Calculated properties

Within LAK, Sc<sub>2</sub>BiAlO<sub>6</sub> (R3, #146) is found to have a theoretical band gap of 3.1 eV. Within LDA, IrCoCuAl (F-43m, #216) is found to have a theoretical band gap of 0.0 eV. Within GW (G₀W₀@PBE), CaSnZr<sub>2</sub>O<sub>6</sub> (P4/mmm, #123) is found to have a theoretical band gap of 3.5 eV. Within PBE, HfZr<sub>3</sub>Si<sub>8</sub> (Amm2, #38) is found to have a theoretical band gap of 0.0 eV. CaZrO3 (P3m1) (+2% biaxial strain in the (0001) plane) was studied in GW (G₀W₀@PBE), where its theoretical band gap equals 5.3 eV. Within r2SCAN+rVV10, InGa<sub>3</sub>P<sub>4</sub> (R3m, #160) ((11-20) plane strained biaxially by +2.4%) is found to have a theoretical band gap of 1.1 eV. TaWCSi (R3m, #160) (in the TaNbCSi lattice) was studied in TPSS, where its theoretical band gap equals 0.0 eV. Zn2SeTe (P3m1) was studied in SCAN, where its theoretical band gap equals 0.9 eV. In experiments on ZnSe0.5Te0.5 (alloy, F-43m), the band gap is 2.3 eV. NaSb (P6<sub>3</sub>/mmc, #194) (initially NiAs-type) was studied in PBEsol, where its theoretical band gap equals 0.0 eV. In experiments on NaSb (P21/c), the band gap is 0.82 eV. Within PBEsol, Ta2W3CN4 (P-6m2) (+2% biaxial strain in the (11-20) plane, other dimensions held) is found to have a theoretical band gap of 0.0 eV. A nanosheet of TiSn<sub>3</sub>S<sub>8</sub> (in the ZrSn<sub>3</sub>S<sub>8</sub> lattice) was studied in rSCAN, where its theoretical band gap equals 0.9 eV. CdInGaSe<sub>4</sub> (I-4, #82) was studied in HSE06@PBE, where its theoretical band gap equals 1.9 eV.